Simulation summary

- In4Te2SeS [P3m1, trigonal]: PBE+D3(BJ) formation energy from the elements -0.4 eV per atom